Simulation summary

amorphous Al2O3 with 7.2 OH per nm², etch step HCl(g) → Cl (held as an anion, near the surface but with no covalent bond to it) + H (on 1 OH), with the surface's O-H formed, and O-H parted (HCl splitting its H-Cl bond, starting over Al and O), 1.11 nm² cell by r2SCAN+rVV10 (remark: not checked against measurements; one patch of a glass that a learned potential made; the surface is metastable, as it has a lower form) → adsorption energy before reaction (negative if bound) -0.53 eV, reaction energy (from the separated reactants to the product) -1.33 eV
layered hexagonal (held flat) Zn0.67Mg0.33O with Se on 8.33% of the anion sites, stress-free, one quasi-random Zn32Mg16O44Se4 cell by LDA (remark: not checked against measurements) → energy relative to the wurtzite phase 111.0 meV per formula unit
boron arsenide (BAs) (F-43m), relaxed (111)[11-2] shear, constant hydrostatic P = 8 GPa, stress and strain measured from the pressurized state by PBEsol → true shear stress (at 35% shear strain) 17.8 GPa, true shear stress (at 38.5% shear strain) 18.2 GPa, true shear stress (at 42% shear strain) 18.4 GPa, true shear stress (at 45.5% shear strain) 18.6 GPa, true shear stress (at 49% shear strain) 18.4 GPa, true shear stress (at 52.5% shear strain) 18.3 GPa
net deposition reaction MoCl5 (g) + 13⁄3 SiH3Cl (g) -> MoSi2 (s) + 7⁄3 SiCl4 (g) + 13⁄2 H2 (g) by ωB97M(2) with measured sublimation enthalpies and rev-vdW-DF2's formation energy of the solid (remark: the same calculation in ωB97M-V missed its lab check) → reaction enthalpy at 298 K -6.54 eV
amorphous HfO2 between Ti3AlC(001) electrodes, O atom (bonded to 3 Hf at 2.03 to 2.27 Å and 1 La at 2.28 Å; bonded to the added La; 3.4 Å into the amorphous HfO2 from the electrode's outer plane) at La on Hf's site (2.7 Å into the amorphous HfO2 from the electrode's outer plane) in a stack by LAK ΔSCF on r2SCAN geometries (remark: atoms' shifts narrowly missed their lab check; one small model of the interface; the stack's own moments are left out; the oxide's binding energies are probably too high) → core-level O 1s binding energy (from the Fermi level, calibrated to one measured line) 531.09 eV
vapor-phase oxidative addition (OA) step RuH2(PF3)3 + Si2H6 → RuH2(SiH3)2(PF3)3 by ωB97X-D3(BJ) (remark: an atom bridges the metal and another atom in the product; the path may end in a higher isomer of the product) → Hirshfeld charge on the Ru in the product -0.01 e
amorphous phase of In-Ga-Zn-O with 3:2:1 cation stoichiometry, In atom (bonded to 5 O; 3.50 Å from the defect) at an O vacancy (charge +2; the missing O was bonded to 1 In and 2 Ga; nearest metals Ga at 1.7 Å, In at 2.3 Å, Ga at 2.9 Å, Ga at 3.0 Å and In at 3.5 Å) by r²SCAN (remark: not checked against measurements; a learned potential made the glass; without the cell's charged background, about 0.2 eV higher per unit of positive charge; with the core hole its sign may differ) → initial-state In 1s binding-energy shift (relative to its element's mean in the defect-free film) 0.04 eV, initial-state In 1s binding-energy shift (relative to the same atom without the defect) 0.07 eV
gaseous CoBr(CO)2, name: bromodicarbonylcobalt by binary-encounter-Bethe (BEB) theory on Hartree-Fock orbitals with an ωB97M-V threshold (remark: not checked against measurements) → total electron-impact ionization cross section at 10 eV 0.169 Å², total electron-impact ionization cross section at 12 eV 0.893 Å², total electron-impact ionization cross section at 15 eV 2.26 Å²
molybdenite (molybdenum disulfide) (P63/mmc), N_S-Se_S associate, 2H polytype, at the measured lattice, charge 0, C1 symmetry, local vibrational mode: the 3rd highest of 4 by RPBE → harmonic wavenumber 543 cm-1
amorphous In-Zn-O with In:Zn = 1:2, O atom (bonded to 4 Zn; 2.65 Å from the defect) at an O vacancy holding two H (charge +2; as one H on metal and a hydroxyl; the missing O was bonded to 1 In and 3 Zn; nearest metals Zn at 1.7 Å, In at 1.9 Å, Zn at 2.2 Å, Zn at 2.7 Å and In at 3.3 Å) by LAK on r2SCAN geometries (remark: such values missed their lab check; a learned potential made the glass) → quadrupole coupling C_Q of ¹⁷O 1.92 MHz
Al3Hf (I4/mmm), freestanding 0.44-nm-diameter nanowire oriented along the [001] direction, Al3Ti-type (D022), 8 atoms per axial period, composition Al6Hf2, 300 K, transport along the wire by r²SCAN (remark: not checked against measurements; partly reconstructed from the ideal cut; magnetic here, unlike the bulk, perhaps spuriously) → ballistic conductance (Fermi level shifted by -0.2 eV) 1.68 G₀, ballistic conductance (Fermi level shifted by -0.1 eV) 1.38 G₀, ballistic conductance (Fermi level shifted by +0.1 eV) 1.00 G₀, ballistic conductance (Fermi level shifted by +0.2 eV) 0.988 G₀
reaction chd* → cyclo[CH2CHCHCHCHCH]* + H* on Ru(0001) precovered with 1.3 hfac per nm², 1.59 nm² cell, chd: 1,3-cyclohexadiene, hfac: hexafluoroacetylacetonate by optB88-vdW//rev-vdW-DF2 (remark: the same calculation in rev-vdW-DF2 missed its lab check on clean surfaces' barriers) → activation barrier from the adsorbed reactant 0.08 eV
amorphous In-Zn-O with In:Zn = 1:1, O atom (bonded to 3 In and 1 Zn; 3.49 Å from the defect) at interstitial H (charge -1; as a hydroxyl; nearest metals In at 2.5 Å, In at 2.5 Å, In at 2.7 Å, Zn at 2.8 Å and In at 2.9 Å) by LAK on r2SCAN geometries (remark: such values missed their lab check; a learned potential made the glass; it may ionize in a larger cell; metals trap two of the electrons, and in HSE06 such forms are almost never as stable as charge +1) → quadrupole coupling C_Q of ¹⁷O 1.91 MHz
the reaction Ir(CH2CHCH2)(CO)3* + O* → Ir(CO)3* + CH2CH(CH2)O* on Ir(100) by RPBE//rev-vdW-DF2 (remark: no saddle was found on the path) → energy of the proposed path's top above the separately adsorbed reactants 2.26 eV
gas-phase ion-pair formation e⁻ + GeCl2(NMe2)2 → GeCl2(NMe2)⁻ + NMe2⁺ (rearranged) + e⁻ by B2GP-PLYP-D3(BJ)//ωB97X-D3(BJ) (remark: not checked against measurements) → thermochemical threshold energy at 0 K 5.80 eV
monoclinic ZrO2 (P21/c), Al on Zr's site next to a vacancy of O, charge 0, spin 1/2, on the O site with 3 Zr at a mean 2.09 Å, about C1 symmetry, nucleus: Zr with 6 O at 2.04 to 2.26 Å, with the most spin by r2SCAN on HSE06 geometries (remark: hardly checked against measurements for such a metal; much of the isotropic part may be the PAW potential's error; the isotropic part is numerically unsure by about 3 MHz; the orbital term is left out, and may be large; the isotropic part lacks core polarization; in a test radical the isotropic part was over 25% off the all-electron value) → isotropic ⁹¹Zr hyperfine coupling a -93.1 MHz
diffusion of the pair of substitutional S and a vacancy on Al sites along the coincidence interface of Al3Sc(111) with Si-terminated 3C-SiC(111), 4:13 heterointerface supercell, azimuthal angle 13.9°, misfit strain of 4.1% and 4.1% accommodated in SiC by PBEsol (remark: the same calculation in r2SCAN missed its lab check; an idealized interface; a lower path may exist) → migration barrier (along [10-1]) 1.83 eV, migration barrier (along [-12-1]) 1.83 eV, migration barrier in the easiest direction minus the bulk's 0.48 eV, migration barrier in the easiest direction minus the bulk's, plus the segregation energy -1.27 eV
interstitial Si near the interface of HfO2/SiO2 on Si(001), 2.6 Å into the amorphous SiO2 from interface 1, the upper (001) face of Si against SiO2, bonded to 2 O at charge +2, bonded to 1 O + 2 Si at charge -2 by r²SCAN (remark: one site in one model; shallow levels aren't counted; includes a wider rearrangement of the stack; the defect moves or rebonds away from this site) → stable charge across the gap of Si 0.00 e
clean (100) facet of the cubic polymorph of TaN (distorted structure), Cl atom (bonded to Al, and to Ta of the surface) of intact adsorbed AlMe2Cl, θ = 0.65 nm⁻² by r2SCAN ΔSCF on r2SCAN+rVV10 geometries (remark: not checked against measurements; the thin slab distorts; the surface is metastable, as it has a lower form; the slab is probably too thin, so it may be 0.4 eV off) → core-level Cl 2p3/2 binding-energy shift (relative to Cl bonded to Al in gaseous AlMe2Cl, after adding the adsorbate-free surface's work function) -1.79 eV, initial-state part of the Cl 2p3/2 shift (relative to Cl bonded to Al in gaseous AlMe2Cl, after adding the adsorbate-free surface's work function) 0.50 eV, final-state (screening) part of the Cl 2p3/2 shift (relative to Cl bonded to Al in gaseous AlMe2Cl, after adding the adsorbate-free surface's work function) -2.29 eV
wurtzite aluminum nitride, Ga_Al-V_Al associate, charge -2, spin 1/2, about Cs symmetry, nucleus: N with 3 Al at 1.79 to 1.80 Å, 3.48 Å from the atom with the most spin, mean of 2 alike by HSE06 → isotropic ¹⁴N hyperfine coupling a 2.03 MHz, axial ¹⁴N hyperfine coupling b (A∥ = a + 2b) 1.48 MHz, quadrupole coupling eQVzz/h of ¹⁴N -0.53 MHz, field-gradient asymmetry η 0.40, net spin on the atom (in its Voronoi cell) 0.027 electrons, net s spin on the atom (in its PAW sphere) 0.001 electrons
divanadium nitride (V2N) (P-31m), Sn_V defect by optB86b-vdW on r2SCAN geometries (remark: not checked against measurements) → solution energy (against bulk Sn and bulk V) 4.34 eV
H2O2 attack on the Ge–O bond of Ge(OH)F2–OSiH3, a cluster model of the oxide of SiGe, in aqueous solution, with the O–O bond of H2O2 retained, associative attack at 1 molar etchant, with 3 more water molecules included explicitly by PBE0-D3(BJ)/SMD//B3LYP-D4 (remark: this method missed its lab check; the change with temperature is unreliable; another of the molecules may react from a side branch more easily) → log10 of the Eyring rate per bond in s⁻¹ (80 °C, 1 mol/L of etchant) 5.7
wz-Al0.75Sc0.25N alloyed with P at an anion fraction of 2.08%, zero pressure, single Al36Sc12PN47 SQS realization, uniform (no nucleation or domain walls) switching through the layered hexagonal structure by HSE06 on r2SCAN+rVV10 geometries (remark: not checked against measurements) → switching barrier 152.3 meV per formula unit
a-Ta3N5, one He atom, at one cell's bottleneck, in a ring of 5 Ta and 5 N atoms, centred 1.65 Å from the nearest atom of the undisturbed glass, closest contact He to Ta 2.02 Å by rev-vdW-DF2 on r2SCAN+rVV10 geometries (remark: not checked against measurements; a learned potential made the glass; bonds of the glass change) → barrier to permeation (highest point of the easiest path through the glass, relative to the free gas) 1.88 eV, barrier to diffusion (highest point of the easiest path through the glass, relative to the lowest site) 1.73 eV